DFT results

GaB2N2P [P3m1, trigonal] (at a pressure of 10 GPa) was studied in DFT-LDA, where its min. optical phonon freq. at Γ (imag. as negative) equals 149.5 cm⁻¹.
WSiGe [P3_212, trigonal] (uniaxial [0001] strain of -1.5%) was studied in DFT (r2SCAN), where its min. optical phonon freq. at Γ (imag. as negative) equals 130.1 cm⁻¹.
Within DFT (r2SCAN), antiperovskite Lu3InN [Pm-3m] is found to have a min. optical phonon freq. at Γ (imag. as negative) of 111.7 cm⁻¹.
Within DFT (PBE), ordered SrZr0.5Ti0.5O3 [Fm-3m, cubic] is found to have a min. optical phonon freq. at Γ (imag. as negative) of -132.8 cm⁻¹, an average high-frequency dielectric constant of 5.309, a static refractive index n(0) averaged over directions of 2.304 and a birefringence (ne − no) of 0.000.
ordered Mg0.5Zn0.5Se [P-4m2, tetragonal] (+1% equibiaxial strain in (100), other strain components zero) was studied in DFT (PBE), where its min. optical phonon freq. at Γ (imag. as negative) equals 71.91 cm⁻¹.
Li3Sb [Fm-3m] (-1.2% biaxial strain in the (111) plane) was studied in DFT (PBE), where its min. optical phonon freq. at Γ (imag. as negative) equals 170.4 cm⁻¹, its average high-frequency dielectric constant equals 10.13 and its static refractive index n(0) averaged over directions equals 3.183.
PbCrSi [C2] was studied in SevenNet-l3i5 (machine-learned potential), where its min. optical phonon freq. at Γ (imag. as negative) equals 34.47 cm⁻¹.
A sheet of MoS2 (+2% biaxial strain in its plane) was studied in MACE-MPA-0+D3(BJ) (machine-learned potential), where its min. optical phonon freq. at Γ (imag. as negative) equals 247.6 cm⁻¹.
Within PET-OMAD-S (machine-learned potential), TaV4Si3 [I4/mcm, tetragonal] is found to have a min. optical phonon freq. at Γ (imag. as negative) of 102.2 cm⁻¹.
Within r2SCAN+rVV10, CuSnO2 [P4mm, tetragonal] is found to have a min. optical phonon freq. at Γ (imag. as negative) of 160.2 cm⁻¹.
MgCoAu [Amm2, orthorhombic] was studied in EAM (force field) (remark: doubtful: it relaxed to a cell whose proportions differ from the given one's by over 8%), where its min. optical phonon freq. at Γ (imag. as negative) equals 76.28 cm⁻¹.
Th3Al2 [P4/mbm, tetragonal] was studied in DFT (PBEsol), where its min. optical phonon freq. at Γ (imag. as negative) equals 42.98 cm⁻¹.
SrHfP2 [R-3m] (at 1.5 GPa) was studied in revPBE, where its min. optical phonon freq. at Γ (imag. as negative) equals 100.7 cm⁻¹.
Co9PtNi2 [P4/mmm, tetragonal] was studied in EAM (force field), where its min. optical phonon freq. at Γ (imag. as negative) equals 84.70 cm⁻¹.
Within PET-MAD-S 1.6 (machine-learned potential), InSbTe2 [I4/mcm, tetragonal] is found to have a min. optical phonon freq. at Γ (imag. as negative) of -32.67 cm⁻¹.
Within GFN1-xTB (tight binding), Ga5InN6 [R3, rhombohedral] is found to have a min. optical phonon freq. at Γ (imag. as negative) of 86.91 cm⁻¹.
Within DFT (PBE), Al3P2As [I-4m2, tetragonal] is found to have a min. optical phonon freq. at Γ (imag. as negative) of 106.7 cm⁻¹ and an average high-frequency dielectric constant of 8.598.
Within MACE-MPA-0 (machine-learned potential), Co2NiCu2 [R3m] is found to have a min. optical phonon freq. at Γ (imag. as negative) of 77.21 cm⁻¹.
CdSnSSe [P4/mmm, tetragonal] was studied in PET-MAD-S 1.6 (machine-learned potential), where its min. optical phonon freq. at Γ (imag. as negative) equals -66.22 cm⁻¹.
AlTiCN [R3m, rhombohedral] was studied in PET-MAD-S 1.6 (machine-learned potential), where its min. optical phonon freq. at Γ (imag. as negative) equals 203.2 cm⁻¹.
Within DFT-LDA, hexagonal diamond elemental tin [P6_3/mmc, hexagonal] is found to have a min. optical phonon freq. at Γ (imag. as negative) of 25.66 cm⁻¹.
ordered Sn0.5Ge0.25Si0.25 [P-4m2, tetragonal] (ε_biax = -1.5% in the (001) plane) was studied in DFT (PBEsol), where its min. optical phonon freq. at Γ (imag. as negative) equals 56.98 cm⁻¹.
Ga4TeSe3 [P3m1] was studied in rVV10, where its min. optical phonon freq. at Γ (imag. as negative) equals 17.30 cm⁻¹.
ordered Sn0.5Si0.5O2 [I-4m2, tetragonal] was studied in DFT (PBEsol), where its min. optical phonon freq. at Γ (imag. as negative) equals 141.0 cm⁻¹.
Within DFT (PBE), La4N3F3 [P2/m, monoclinic] is found to have a min. optical phonon freq. at Γ (imag. as negative) of -80.05 cm⁻¹.
NbW3S8 [P-6m2, hexagonal] was studied in GFN1-xTB (tight binding), where its min. optical phonon freq. at Γ (imag. as negative) equals 13.07 cm⁻¹.
Within MACE-MPA-0 (machine-learned potential), Zn4ReGa [F-43m, cubic] is found to have a min. optical phonon freq. at Γ (imag. as negative) of -59.79 cm⁻¹.
wurtzite magnesium monoxide (shear strain of +1.8% between the [1-100] and [0001] directions) was studied in DFT (PBE), where its min. optical phonon freq. at Γ (imag. as negative) equals 186.8 cm⁻¹, its average high-frequency dielectric constant equals 2.983 and its static refractive index n(0) averaged over directions equals 1.727. Experimentally, unstrained MgO (Fm-3m) has an electronic permittivity of 2.944 (single crystal, 300 K). Experimentally, unstrained MgO (periclase, Fm-3m) has a refractive index of 1.74 (visible light).
GeSi2O6 [C2, monoclinic] (uniaxial [100] strain of +2%) was studied in PET-OMat-S (machine-learned potential), where its min. optical phonon freq. at Γ (imag. as negative) equals 113.5 cm⁻¹.
L12 TiPt3 (ε_biax = +1.2% in the (001) plane) was studied in DFT (PBEsol), where its min. optical phonon freq. at Γ (imag. as negative) equals 95.92 cm⁻¹.
Within DFT-LDA, GaSb (gallium(III) antimonide) (-2.4% [001] uniaxial strain, lateral dimensions fixed) is found to have a min. optical phonon freq. at Γ (imag. as negative) of 233.4 cm⁻¹.
Within PET-OMAD-S+D3(BJ) (machine-learned potential), ordered In0.4Ga0.6P0.6As0.4 [Cm, monoclinic] is found to have a min. optical phonon freq. at Γ (imag. as negative) of 54.97 cm⁻¹.